r²SCAN+rVV10 predicts that RbTbSe2 [R-3m] has a mean Bader charge (Rb) of 0.79 e, a mean Bader charge (Tb) of 1.90 e and a mean Bader charge (Se) of -1.34 e.